Simulation summary

Formula & Symmetry & System & Functional & Result \\
\hline
Sc6Ti20WC26 & Imm2 & - & r2SCAN & density 5.00 g cm⁻³; energy above the lowest-energy combination of other phases 42 meV per atom; E_coh 6.96 eV per atom; density of states at the Fermi level 0.12 per eV per atom \\
Sc4Cu3Ag & Im-3m & (100) surface & r2SCAN & γ_surf 1.6 J/m² \\